V2CO2 (I-4m2), sheet, 3 layers by r²SCAN+rVV10 -> net moment 0.4 μB per atom